Simulation summary

AuAlS2 (space group P3m1)
functional: PET-OMat-S+D3(BJ) (machine-learned potential)
E_form: -0.66 eV atom⁻¹

Sc4Ga3N7 (space group R-3m), on the lattice of Sc4In3N7
functional: HSE06 hybrid DFT
theoretical minimum direct band gap: 1.874 eV

Ni2CuAl (space group I4/mmm), biaxially strained by +1% in the (001) plane
functional: DFT (PBEsol)
theoretical E_gap: 0.00 eV

HfCuNiAl (space group F-43m)
functional: r2SCAN meta-GGA
electron-phonon interaction constant lambda: 0.376
electronic mean free path at room temperature: 5.929 nm

BiTeF (space group P6_3mc)
functional: r2SCAN meta-GGA
static relative permittivity: 40.4

YScSbAsO8 (space group I-4m2)
functional: HISS
m_h* (harmonic average over directions): 1.654 mₑ
isotropic shear modulus μ (Hill approximation): 64.68 GPa
isotropic Young's modulus in the Voigt–Reuss–Hill (VRH) scheme: 170.8 GPa
elastic stiffness constant C11: 266.4 GPa
elastic stiffness constant C12: 79.64 GPa
elastic stiffness constant C13: 108.9 GPa

GeB2Se4 (space group I422)
functional: PET-OMat-S (machine-learned potential)
remark: without LO-TO splitting
maximum zone-center phonon frequency (no LO-TO splitting): 684 cm-1

NaCaAs (space group F-43m)
functional: DFT (PBEsol)
theoretical E_gap: 1.63 eV

Al3P2As (space group P3m1), at 2 gigapascals
functional: N12-SX
theoretical E_gap: 2.08 eV

HfSiO4 (space group I41/amd), +3% shear strain between [110] and [001]
functional: HSE06 hybrid DFT
theoretical E_gap: 6.73 eV
experiment: unstrained HfSiO4 (amorphous): band gap = 6.0 eV

Ti3CuN (space group P6_3/mmc), constrained to the Ti3AuN lattice
functional: MS2
theoretical E_gap: 0.00 eV

SrCa5O6 (space group C2/m)
functional: HSE06 hybrid DFT
V/N: 14.4 Å³ per atom

NaAgCdGeSe4 (space group I-4)
functional: DFT (PBEsol)
V/N: 26.8 Å³ per atom

Li4BaBi2 (space group R-3m)
functional: r2SCAN meta-GGA
m_h* (harmonic average over directions): 0.260 mₑ

Mg3Hg3Se2S4 (space group Cm)
functional: OFR2
theoretical minimum direct band gap: 0.993 eV

VPdAl2 (space group P4/mmm)
functional: HSE06 hybrid DFT
density of electronic states g(E) within roughly 0.2 eV on either side of the Fermi level: 0.529 states/eV per atom
average Fermi velocity: 4.196 10⁵ m/s
isotropic shear modulus μ (Hill approximation): 64.66 GPa
isotropic Young's modulus in the Voigt–Reuss–Hill (VRH) scheme: 171.0 GPa
elastic stiffness constant C11: 233.1 GPa
elastic stiffness constant C12: 138.5 GPa

ordered Cd0.6Zn0.4S (space group R3m)
functional: DFT (PBEsol)
remark: without LO-TO splitting
maximum zone-center phonon frequency (no LO-TO splitting): 332 cm-1

CaSiF6 (space group Fm-3m)
functional: HSE06 hybrid DFT
compression modulus: 67 GPa

In4NSb3 (space group P3m1)
functional: HSEsol
V/N: 28.9 Å³ per atom

MnFeNiGa (space group Imm2)
functional: SCAN+rVV10
density of electronic states g(E) within roughly 0.4 eV on either side of the Fermi level: 0.609 states/eV per atom
degree of spin polarisation around E_F: 61.12 %
highest spin magnetic moment among all atomic sites: 3.201 μB

HfTaZnGa (space group I-4m2)
functional: PET-OMAD-S (machine-learned potential)
lowest zone-center optical phonon frequency (negative if imaginary): 117.9 cm-1

Ba2As (space group I4/mmm), biaxially strained by +3% in the (100) plane
functional: HSE06 hybrid DFT
theoretical E_gap: 0.00 eV

TiNiCuAl (space group F-43m), biaxially strained by +1% in the (001) plane
functional: SCAN+rVV10
theoretical E_gap: 0.00 eV

BeZn5SSe5 (space group Pm), at 1 gigapascals
functional: DFT (PBEsol)
static relative permittivity: 9.6